According to DFT-LDA, SnTi3S5Se3 in P3m1, no. 156 (fixed Hf3SnS5Se3 cell) (remark: doubtful: the gap is so narrow that the bands may be crossed or inverted) has a theoretical smallest direct gap of 0.106 eV.
At the MS1 level, Ti2N2S in Cmc21, no. 36 (under uniaxial strain of -1% in the [001] direction) shows a theoretical smallest direct gap of 1.699 eV.
At the HSE level, Ge2H12Ga2N2 in P21/c, no. 14 shows a theoretical smallest direct gap of 4.704 eV and a hole mass (harmonic mean over directions) of 1.347 m_e.
According to PBEsol0, ScAsO4 in P21/c, no. 14 has a theoretical smallest direct gap of 4.466 eV.